Within WC, the Sb_Al⁰ defect in ordered Ga0.5Al0.5Sb (#115) (32-atom cell) is found to have a computed energy gap between occupied and unoccupied states of 0.000 eV.
the LiYNCl(11-20) surface (#160) (7.0 Å film) was studied in GGA-PBEsol, where its electron affinity χ equals 1.68 eV.
the wurtzite magnesium telluride(11-20) surface (6.9 Å film) was studied in PET-OMAD-S+D3(BJ) (machine-learned potential), where its surface formation energy equals 0.53 J/m².
Within GGA-PBE, the As_Ge defect (site 7 of 11) in Ge11Si (#1) (1 in 22) (remark: doubtful) is found to have a ΔE_sub of 0.15 eV.
Within LDA, CuSnO2 (P4mm) is found to have a formation energy from the elements of -0.92 eV per atom.
Within PET-OMat-S (machine-learned potential), the Sr_Ta⁰ defect in cubic perovskite SrTaO3 (#221) (40-atom cell, from the pure elements) is found to have an E_form of 1.13 eV.
Within GGA-PBEsol, the Mn2CdSi(1 1 0) surface (#123) (7.7 Å film) is found to have a surface formation energy of 1.54 J/m².
Within GGA-PBEsol, the TaWO4(0 1 0) surface (#65) (14.1 Å film) (remark: doubtful) is found to have a density of states within about 0.2 eV of the Fermi energy of 0.423 states/eV per atom.
Within GGA-PBE, the Mg_Ga defect (site 2 of 3) in Ga3Al4As7 (#8) (1 in 9) (remark: doubtful) is found to have a ΔE_sub of 0.46 eV.
the TaW2CN2(0 1 0) surface (#38) (8.8 Å film) was studied in MACE-MPA-0 (machine-learned potential), where its surface formation energy equals 2.23 J/m².
Within GGA-PBEsol, the (10-10) surface of In6P3SbAs2 (P31m) (12.8 Å film) is found to have a computed direct gap Eg,dir of 0.848 eV.
Within RPBE+D3, the (111) surface of Ag (Fm-3m) (12.0 Å film) is found to have a vacuum work function of 4.28 eV. In the lab, it shows a work function of 4.5 eV (single crystal, (111) face, 298 K, UPS secondary electron cutoff).
Li4Ag2BiSb (#115) was studied in r²SCAN, where its enthalpy of mixing ΔH_mix from the F-43m end members Li2AgBi and Li2AgSb equals 1.875 meV/atom.
Within GGA-PBE, the Ni_Mo defect in molybdenum (1 in 32) is found to have a density of states within about 0.4 eV of the Fermi energy of 0.727 states/eV per atom.
Within GFN1-xTB (tight binding), SnGeCSi5 (Cm) is found to have a cell volume per atom of 20.0 Å^3/atom.
Within r²SCAN, 2H-molybdenum ditelluride is found to have a CBM effective mass of 0.49 m₀.